Calculated properties

We ran r2SCAN on an O atom (bonded to 1 In, 2 Ga and 1 Zn; 2.62 Å from the defect) at an O vacancy holding one H (charge +1; as H on metal; the missing O was bonded to 2 In and 1 Ga; nearest metals Ga at 1.9 Å, In at 2.3 Å, In at 2.6 Å, Zn at 2.8 Å and In at 3.1 Å) in a-InGaZnO4 obtained at a quenching rate of 270 K ps⁻¹ (remark: not checked against measurements; a learned potential made the glass; without the cell's charged background, about 0.2 eV higher per unit of positive charge; with the core hole its sign may differ) and found that its O 1s XPS binding energy shift (initial-state approximation) referenced to the mean of all O sites in the defect-free film is 1.01 eV and its change in the atom's initial-state O 1s binding energy on introducing the defect is 0.35 eV.